crystal, space group, system, functional, work function Φ [eV]
Ca7Ni4Sn13, P4/m, "(100) surface, ending in half a plane of Ca over Sn", DFT-r2SCAN, 3.18
Pt3Ge2, "Cmcm, orthorhombic", "(130) slab, top layer Pt, then Ge", DFT-r2SCAN, 5.00
EuCuOSe, P4/nmm, "(001) surface, ending in half a plane of Cu over Se", DFT-r2SCAN, 5.44
CaNi12B6, "R-3m, rhombohedral", "(10-11) slab, top layer half a plane of Ca, then 2 Ni", DFT-r2SCAN, 3.87